First-principles data

CoAsTe(001) slab in P213, #198, 14.8 Å thick film; SCAN+rVV10; calculated lowest direct bandgap: 0.467 eV